Calculated properties

[HSE06 hybrid DFT] zircon-type HfSiO4, vanadium substitutional on Hf, charge 0, spin 1/2, about D2d symmetry, nucleus: O with 1 Si at 1.63 Å and 2 Hf at 2.12 to 2.26 Å, 4.33 Å from the atom with the most spin, mean of 8 alike (remark: the sign means little, as η is near 1): quadrupole coupling eQVzz/h of ¹⁷O = -2.90 MHz, field-gradient asymmetry η = 0.91